First-principles data

| Formula | Symmetry | Theory | Conduction-band effective mass parallel to the ab plane [m0] | Electron mass parallel to the c-axis [m0] |
|---|---|---|---|---|
| SrMg30CrO32 | P4/mmm | r2SCAN+U | 0.40 | 0.46 |